Computed values

rev-vdW-DF2 predicts that the band of the symmetric C-H stretch of CH3 bonded to N (2 modes per cell) at the reacting site before the step O-Hf(C5H5)(NMe2)(OH)* + H2O → O-Hf(C5H5)(OH)2* + HNMe2 (earlier: HfCp(NMe2)3 binds at O-H and loses NMe2 as HNMe2, then H2O replaces the grafted group's NMe2 with OH, releasing HNMe2) on α-cristobalite SiO2(101) with 4.9 single silanols per nm² (1.6 nm² cell) has a bond length averaged over the stretching bonds of 1.109 angstrom.

r²SCAN+rVV10 predicts that the band of the Si-H stretch of SiH bonded to Ge and two Si (one mode per cell) at the reacting site after the step Br* + H* → HBr(g) (at two bonded surface atoms (Ge-Br and Ge-H)) on otherwise H-covered Si(110) (1.3 nm² cell) (remark: the product may have lower forms) has a bond length averaged over the stretching bonds of 1.497 angstrom and an interatomic force constant along the bond axis, from the Cartesian Hessian of 15.6 eV/Å².

r²SCAN+rVV10 gives the band of the Hf-O stretch of OH bonded to two Hf (mixed with the bend of OH bonded to two Hf; the higher in wavenumber of 2 such; one mode per cell) at the reacting site before the step O-H* + O-HfCl3* → (O)2HfCl2* + HCl (earlier: HfCl4 binds at O-H and loses Cl as HCl) on hydroxylated m-HfO₂(1̄11) surface (OH coverage: 2.3 nm⁻² terminal, 2.3 nm⁻² bridging) (1.3 nm² per periodic cell) a bond length averaged over the stretching bonds of 2.047 angstrom and an interatomic force constant along the bond axis, from the Cartesian Hessian of 11.4 eV/Å².

rev-vdW-DF2 predicts that the band of the antisymmetric N-H stretch of hydrogen-bonded NH2 bonded to Ru and Si (one mode per cell) at the reacting site after the step Ru(chd)(CO)3 → Ru(chd)(CO)2* + CO (chd = 1,3-cyclohexadiene) on β-Si₃N₄(0001) surface terminated with 6.0 NH₂ and 6.0 NH per nm² (1.5 nm² per periodic cell) (remark: the product may have lower forms) has a bond length averaged over the stretching bonds of 1.029 angstrom.

rev-vdW-DF2 predicts that the band of the Mo-F stretch of F bonded to Mo and W (one mode per cell) at the reacting site before the step WF4* → WF3* + F* (earlier: WF6 dissociates at its bond to F, then the fragment gives F to the face) on pristine Mo(110) slab (1.1 nm² per periodic cell) has a bond length averaged over the stretching bonds of 2.165 angstrom.

PBEsol predicts that the band of the Al-O stretch of OH bonded to Al and In (one mode per cell) at the reacting site before the step O-H* + O-AlCl2* → (O)2AlCl* + HCl (earlier: AlCl3 monomer binds at O-H and loses Cl as HCl) on amorphous InGaZnO₄ with 6.9 OH/nm² (1.2 nm² per periodic cell) (remark: one small patch, and a learned potential made the glass; other bonds also changed, which the equation doesn't show) has a bond length averaged over the stretching bonds of 1.790 angstrom.

PBEsol predicts that the band of the antisymmetric Ru-C stretch of CH bonded to two C and Ru (mixed with the skeletal bend at C bonded to three C and Ru; skeletal bend at CH bonded to two C and Ru; the lower in wavenumber of 2 such; one mode per cell) at the reacting site after the step Ru(EtCp)2 → C14H17Ru* + H* (Ru(EtCp)2 dissociates at a C-H bond of an ethyl's CH3) on Ir(111), with a quarter layer of O in fcc hollows (2×2) (1.0 nm² cell) (remark: the product may have lower forms) has a bond length averaged over the stretching bonds of 2.165 angstrom.

rev-vdW-DF2 gives the band of the O-H stretch of OH bonded to three La (3 modes per cell) at the reacting site after the step O-H* + MoO2Cl2 → O-MoO2Cl* + HCl on (0001)-oriented hexagonal La₂O₃ with a hydroxylated surface (OH coverage: 10.0 nm⁻²) (1.2 nm² per periodic cell) (remark: one of several forms of this termination; the product may have lower forms) a bond length averaged over the stretching bonds of 0.973 angstrom.